Computed values

compound & system & theory & remark & non-dissociative adsorption energy (negative if bound) [eV] \\
\hline
a-HfO₂ with an OH site density of 6.7 sites/nm² & tris(methylcyclopentadienyl)yttrium adsorbed on a full inhibitor layer of (dimethylamino)trimethylsilane (bound by SiMe3(NMe2) + H* → SiC3H9* + C2H7N; 2.5 per nm²), 1.19 nm² cell & optB88-vdW//r2SCAN+rVV10 & not checked against measurements; one patch of a glass that a learned potential made & -1.22 \\